DFT results

vacancy on the O sublattice at the 180° ferroelectric domain wall on (010) in polar orthorhombic (Pca2₁) HfO2, with the tetragonal pattern reversed and the polar layers in register, which is locally Pbca, at +1% biaxial strain across the polar axis, charge +2, defect at (0.25, 0.75, 0.25) of the non-polar parent's cell, 3-fold O site, one defect per 53 Å² of wall, wall moving with oxygen crossing the cation plane by r²SCAN on r²SCAN+rVV10 geometries (remark: not checked against measurements) -> clean-wall barrier for an equal wall area 0.898 eV
corundum (Al2O3), N on the O site adjacent to interstitial Cu, charge +3, spin 3/2, about C1 symmetry, nucleus: N with 1 Cu at 1.93 Å and 4 Al at 1.96 to 2.27 Å, part of the defect and with the most spin by r²SCAN on HSE06 geometries (remark: the sign means little, as η is near 1) -> C_Q(¹⁴N) -4.15 MHz